Calculated properties

compound & space group & method & remark & calculated onset energy in excess of the band gap E$_{g}$ [eV] & optical absorption edge at 10 μm⁻¹ (direct transitions only) [eV] & coefficient of direct absorption for 589 nm light [per μm] & maximum theoretical PV efficiency for a 0.5-micrometer-thick absorber (direct absorption only) [%] \\
\hline
Ho2S3 & P21/m & r2SCAN shifted to the HSE06 gap & 4f levels left out & 0.76 & 3.62 & 0.00 & 4.4 \\